At the PBEsol on r2SCAN+rVV10 geometries level, a free-standing ZrO₂ slab (parent phase: monoclinic P21/c, orientation: (-101), cation layers: 8) (1 NH₃ adsorbed on each surface per 35 Å² cell) (remark: not checked against measurements) shows a surface energy (mean of both faces, relative to the crystal and free NH3 at 0 K) of 0.83 J/m2, an energy relative to the bulk monoclinic (P21/c) phase and free NH3 at 0 K of 230.1 meV per cation and an energy change from the bare film (per NH3 taken up, negative if favorable) of -1.121 eV. According to PBEsol on r2SCAN+rVV10 geometries, a vacuum-separated Hf₀.₅Zr₀.₅O₂ (101) slab containing 5 cation planes and constructed from the tetragonal structure (space group P42/nmc) (indexed using lattice parameters 3.6, 3.6 and 5.2 Å, alternating planes of hafnium and zirconium, uptake of 6 H₂O per 45 Å² cell on each face) (remark: the same calculation in r2SCAN+rVV10 missed its lab check) has a surface energy (mean of both faces, relative to the crystal and free H2O at 0 K) of -0.91 J/m2 and an energy change from the bare film (per H2O taken up, negative if favorable) of -0.999 eV. According to one-shot HSE06 on r2SCAN+rVV10 orbitals and geometries, an unsupported (110) slab of rutile TiO₂ (space group P42/mnm) containing 4 cation layers (2×1 surface supercell (38 Å²), each surface carrying 2 substitutional NH on O sites) (remark: not checked against measurements) has a surface energy (mean of both faces, relative to the crystal and free NH3 and H2O at 0 K) of 1.29 J/m2 and an energy change from the bare film (per O replaced by NH, taking up NH3 and giving off H2O, negative if favorable) of 0.991 eV. When Al (fcc, Fm-3m) is measured, the mean surface energy is 1.14 J/m². At the RPBE on rescaled PBEsol geometries level, aluminium (221) (Fm-3m) (vicinal to (111), no surface reconstruction) (remark: not checked against measurements) shows a surface energy of 0.87 J/m2. At the r2SCAN+rVV10 level, a free-standing (100) film of 6 cation layers cut from antipolar orthorhombic (Pbca) HfO2 (indexed on a 10.0 × 5.2 × 5.0 Å cell, with 2 × (O replaced by NH) on each face per 26 Å² cell) (remark: not checked against measurements) shows a surface energy (mean of both faces, relative to the crystal and free NH3 and H2O at 0 K) of 3.46 J/m2, an energy relative to the bulk monoclinic (P21/c) phase and free NH3 and H2O at 0 K of 969.7 meV per cation, an energy of the crystal that it was cut from relative to the bulk monoclinic (P21/c) phase of 24.0 meV per cation and an energy change from the bare film (per O replaced by NH, taking up NH3 and giving off H2O, negative if favorable) of 0.892 eV. At the r2SCAN+rVV10//rev-vdW-DF2 level, the (001) surface of CuAl2 (I4/mcm) (outer planes as cut: Cu2/Al4/Cu2/Al4 at depths of 0.0/1.2/2.4/3.7 Å, axes: 6.0 × 6.0 × 4.9 Å) (remark: not checked against measurements; in this method the crystal is unstable against its neighbouring phases) shows a surface energy (at mid-range chemical potentials) of 2.17 J/m2. At the r2SCAN+rVV10//rev-vdW-DF2 level, platinum monosilicide (001) (Pnma) (outer planes as cut: Pt/Si/Si/Pt at depths of 0.0/0.7/1.7/2.3 Å, axes: 5.7 × 3.6 × 6.0 Å) (remark: not checked against measurements) shows a surface energy of 2.38 J/m2. According to PBEsol on r2SCAN+rVV10 geometries, an unsupported w-AlN(0001) film (P6_3mc, 4 cation layers) (2×2 lateral cell of 33 Å², positive face decorated with OH⁻ and negative face with H⁺, 3 per face per cell) (remark: not checked against measurements) has a surface energy (mean of both faces, relative to the crystal and free H2O at 0 K) of -0.14 J/m2 and an energy relative to the bulk wurtzite (P63mc) phase and free H2O at 0 K of -35.8 meV per cation. At the rev-vdW-DF2 level, platinum dialuminide (110) (Fm-3m) (remark: not checked against measurements) shows a surface energy of 1.49 J/m2. At the PBEsol on r2SCAN+rVV10 geometries level, a free-standing α-Al₂O₃(0001) thin film (corundum, R-3c, 8 cation layers) (orientation given for a 4.8 × 4.8 × 13.0 Å bulk cell, uncapped film at its equilibrium in-plane lattice constants, areas referred to the as-cut film) (remark: not checked against measurements) shows a surface energy (mean of both faces) of 1.77 J/m2, an energy relative to the bulk α (corundum, R-3c) phase of 270.0 meV per cation and a magnitude of the difference between its faces' vacuum levels of 0.00 eV. At the PBEsol on r2SCAN+rVV10 geometries level, a free-standing α-PbO₂-type (Pbcn) GeO₂(110) slab with 3 cation layers (hkl relative to a 4.3 Å × 5.3 Å × 4.8 Å cell, unpassivated) (remark: not checked against measurements) shows a surface energy (mean of both faces) of 1.28 J/m2, an energy relative to the bulk rutile (P42/mnm) phase of 533.5 meV per cation, an energy of the crystal that it was cut from relative to the bulk rutile (P42/mnm) phase of 98.0 meV per cation and a magnitude of the difference between its faces' vacuum levels of 0.00 eV.